Calculated properties

1. VB2F8 [C2/m]: rVV10 (remark: without LO-TO splitting) highest zone-center phonon frequency 1177 cm-1
2. KScMnCl6 [P312]: PBEsol formation energy -1.81 eV/atom
3. Sc2HfAu2 [P-3m1]: LDA density of states within about 0.2 eV of the Fermi level 1.075 states/eV per atom
4. Rb3AgI2 [Immm]: PBEsol lowest optical phonon at the zone centre (negative if imaginary) 31.43 cm⁻¹, mean electronic relative permittivity 3.429, long-wavelength refractive index (mean over directions) 1.852